| formula | space group | system | theory | DOS near E<sub>F</sub> (about ±0.4 eV) [states/eV per atom] | spin polarisation near the Fermi level [%] | net spin magnetization integrated over the cell [μ_B] | largest local spin magnetic moment μ<sub>spin</sub> [μ_B] |
|---|---|---|---|---|---|---|---|
| Mn<sub>2</sub>FeGaC | P4/mmm | neutral vacant iron site, 30 atoms/cell | EV93 | 0.763 | -21.87 | 42.5 | 3.022 |